Computed values

tetragonal Al2Co (space group I4/mmm)
functional: LDA
atomic volume: 12.3 Å³ per atom